MS2 predicts that Cr3Si-type Ti3Pt has a formation energy from the elements of -0.64 eV/atom. r2SCAN predicts that Hf1 S4 Sn1 (No. 65) has a formation energy from the elements of -1.03 eV/atom. r2SCAN gives F5 K2 Na1 O1 Ti1 (No. 107) a formation energy from the elements of -3.31 eV/atom. PBEsol predicts that TiSiO4 (Cmmm) has a formation energy from the elements of -2.90 eV/atom. r²SCAN+rVV10 gives MgCdZnS3 (R3m) a formation energy from the elements of -1.17 eV/atom. PET-OMAD-S (machine-learned potential) gives Ag2 Li1 Sb1 Te4 (No. 121) a formation energy from the elements of -0.12 eV/atom. r2SCAN predicts that Sr5Mg3Ge4 (P-43m) has a formation energy from the elements of -0.49 eV/atom. PBEsol gives Ti4 W1 (No. 12) a formation energy from the elements of 0.01 eV/atom. r²SCAN+rVV10 gives La1 Ni1 Si2 (No. 166) a formation energy from the elements of -0.81 eV/atom. PBEsol gives Hf3 Sn1 (No. 221) a formation energy from the elements of -0.30 eV/atom. r2SCAN predicts that Ba2 F6 Zn1 (No. 164) has a formation energy from the elements of -3.67 eV/atom. AM05 predicts that CsRbLi2Hg2Se4 (Cmm2) has a formation energy from the elements of -0.99 eV/atom. PBEsol gives MgTiZn2 (Fm-3m) a formation energy from the elements of -0.11 eV/atom. r2SCAN gives As1 Br3 Cd1 Cl3 Rb1 (No. 1) a formation energy from the elements of -1.21 eV/atom. r2SCAN gives Zr3RhCu2Al3 (P-62m) a formation energy from the elements of -0.65 eV/atom. PBEsol gives Co2 Ge1 Sn3 (No. 224) a formation energy from the elements of -0.11 eV/atom. PBEsol+D3(BJ) predicts that Ca2 P4 Sr1 Zn2 (No. 12) (remark: doubtful: it includes the strain energy of another functional's geometry) has a formation energy from the elements of -0.88 eV/atom. PBEsol predicts that chalcopyrite LiInTe2 has a formation energy from the elements of -0.58 eV/atom. HSE06 predicts that Bi1 Ge2 In1 Se5 (No. 8) has a formation energy from the elements of -0.31 eV/atom. optB88-vdW gives Li2 S3 Se1 Ta2 (No. 156) (remark: doubtful: it includes the strain energy of another functional's geometry) a formation energy from the elements of -1.37 eV/atom. PBEsol predicts that Ba2 Cd1 S4 Sr1 (No. 10) has a formation energy from the elements of -1.70 eV/atom. r²SCAN+rVV10+SOC gives Hf4NbVC6 (C2/m) a formation energy from the elements of -0.95 eV/atom. r²SCAN+SOC predicts that C4 Hf1 Nb1 Ti2 (No. 65) has a formation energy from the elements of -0.98 eV/atom. PBEsol gives Au1 Ba2 (No. 38) a formation energy from the elements of -0.44 eV/atom. PBEsol predicts that La2 Sb1 Te1 (No. 166) has a formation energy from the elements of -1.47 eV/atom. RPA@r²SCAN gives S3 Sn2 (No. 12) a formation energy from the elements of -0.49 eV/atom. In the lab, S3 Sn2 (Pnma) shows a formation enthalpy of -63 kcal/mol (298 K). PET-OMAD-S (machine-learned potential) gives Ag1 Cu1 Ge1 Hg1 Se4 (No. 82) a formation energy from the elements of -0.20 eV/atom. r²SCAN+D3(BJ) gives MgCu2SiS2TeSe (P1) (remark: doubtful: it includes the strain energy of another functional's geometry) a formation energy from the elements of -0.66 eV/atom. PET-MAD-S 1.6 (machine-learned potential) predicts that Tl2ZnF4 (I4/mmm) has a formation energy from the elements of -2.25 eV/atom. r2SCAN gives wurtzite SiGe (No. 186) a formation energy from the elements of 0.03 eV/atom. PBEsol predicts that Br1 Cl5 Cs1 Sn1 Tl1 (No. 44) has a formation energy from the elements of -1.30 eV/atom. r2SCAN predicts that Ga5 P4 Sb1 (No. 44) has a formation energy from the elements of -0.43 eV/atom.